At the r2SCAN+rVV10 level, the reaction HfCp(NMe2)3 → Hf(C5H5)(NMe2)2* + NMe2* (HfCp(NMe2)3 = (cyclopentadienyl)tris(dimethylamido)hafnium) at a full inhibitor layer of ethanethiol (bound by EtSH → C2H5S* + ½ H2; 6.1 per nm²), less one molecule per cell, on bare Cu(111) (1.48 nm² cell) (remark: not checked against measurements; a surface atom is drawn up, over an unknown barrier; from a constrained structure, not a true saddle) shows a ΔE‡ relative to the separated reactants of 2.09 eV, a barrier height measured from the adsorbed state of 2.87 eV and a transition-state energy difference between the inhibited and uninhibited surfaces (inhibited − uninhibited, each at its best site) of 2.86 eV.

At the r2SCAN+rVV10 level, the reaction O-H* + Ru(EtCp)2 → O-Ru(EtCp)* + EtCpH (Ru(EtCp)2 = bis(ethylcyclopentadienyl)ruthenium) on amorphous Al2O3 with 7.2 OH per 100 Å² of surface (simulation cell cross-section 1.11 nm²) (remark: this method missed its lab check on barriers; one patch of a glass that a learned potential made; the slab has a lower form) shows a ΔE‡ relative to the separated reactants of 0.87 eV.

According to rev-vdW-DF2//r2SCAN+rVV10, the reaction [C5H8O2]H* + RuO4 → [C5H8O2]ORuO2(OH)* at a full inhibitor layer of pivalic acid (bound by tBuCOOH + OH* → C5H9O2* + H2O; 2.8 per nm²) on amorphous SiO2 with 4.1 OH per 100 Å² of surface (simulation cell cross-section 1.45 nm²) (remark: not checked against measurements; one patch of a glass that a learned potential made; the slab has a lower form) has a ΔE‡ relative to the separated reactants of 0.93 eV, a barrier height measured from the adsorbed state of 1.38 eV and a ΔE, separated reactants → adsorbed products of -0.89 eV.

At the rev-vdW-DF2//r2SCAN+rVV10 level, the reaction Hf(NEtMe)4 → C12H31HfN4* + H* (by C-H scission; Hf(NEtMe)4 = tetrakis(ethylmethylamido)hafnium) at a full inhibitor layer of acetylacetone (enol) (bound by Hacac → C5H7O2* + ½ H2; 2.7 per nm²) on bare W(110) slab (simulation cell cross-section 1.48 nm²) (remark: not checked against measurements) shows a ΔE‡ relative to the separated reactants of 1.41 eV, a barrier height measured from the adsorbed state of 2.15 eV and a transition-state energy difference between the inhibited and uninhibited surfaces (inhibited − uninhibited, each at its best site) of 4.23 eV.

At the optB88-vdW//r2SCAN+rVV10 level, the reaction O-H* + MoO2Cl2 → O-MoO2Cl* + HCl at a full inhibitor layer of butanal (bound by butanal + H* → C4H9O*; 3.0 per nm²) on hydroxylated monoclinic ZrO2(-111), with 4.5 bridging OH per nm² (1.33 nm² cell) (remark: not checked against measurements; a lower path may exist; from a constrained structure, not a true saddle; the top may be a constrained point on the way into the layer) shows a ΔE‡ relative to the separated reactants of -0.42 eV and a transition-state energy difference between the inhibited and uninhibited surfaces (inhibited − uninhibited, each at its best site) of 1.45 eV.

At the optB88-vdW//r2SCAN+rVV10 level, the reaction O-H* + MoO2Cl2 → O-MoO2Cl* + HCl at a full inhibitor layer of aniline (bound by aniline + OH* → C6H6N* + H2O; 2.7 per nm²) on amorphous TiO2 with 4.1 OH per 100 Å² of surface (simulation cell cross-section 1.46 nm²) (remark: not checked against measurements; one patch of a glass that a learned potential made) shows a ΔE‡ relative to the separated reactants of -1.00 eV, a barrier height measured from the adsorbed state of 0.47 eV, a transition-state energy difference between the inhibited and uninhibited surfaces (inhibited − uninhibited, each at its best site) of -0.23 eV, a ΔE, separated reactants → adsorbed products of -1.15 eV and a reaction energy from the separated reactants to the separated products of -0.56 eV.

At the ωB97M-V//r2SCAN+rVV10 level, the reaction Mo(cht)(CO)3 → Mo(cht)(CO)2* + CO (Mo(cht)(CO)3 = tricarbonyl(cycloheptatriene)molybdenum) at a full inhibitor layer of acetic acid (bound by AcOH + NH2* → C2H3O2* + NH3; 4.3 per nm²), less one molecule per cell, on a-Si3N4 with an areal density of 4.3 per nm² for NH2 and 4.3 per nm² for NH (simulation cell cross-section 1.16 nm²) (remark: not checked against measurements; its edge-sharing tetrahedra may be unusually reactive; one patch of a glass that a learned potential made; the slab has a lower form) shows a ΔE‡ relative to the separated reactants of 0.46 eV, a barrier height measured from the adsorbed state of 1.42 eV, a transition-state energy difference between the inhibited and uninhibited surfaces (inhibited − uninhibited, each at its best site) of -0.08 eV, a ΔE, separated reactants → adsorbed products of 0.20 eV and a reaction energy from the separated reactants to the separated products of 0.42 eV.

According to r2SCAN+rVV10, the reaction Hf(MeCp)2Me(OMe) → C14H19HfO* + H* (by C-H scission; Hf(MeCp)2Me(OMe) = methoxo(methyl)bis(methylcyclopentadienyl)hafnium) at a full inhibitor layer of butanethiol (bound by BuSH → C4H9S* + ½ H2; 5.7 per nm²), less one molecule per cell, on bare Ru(0001) (1.57 nm² cell) (remark: not checked against measurements; an unconfirmed saddle) has a ΔE‡ relative to the separated reactants of 1.21 eV, a barrier height measured from the adsorbed state of 1.99 eV and a transition-state energy difference between the inhibited and uninhibited surfaces (inhibited − uninhibited, each at its best site) of 3.54 eV.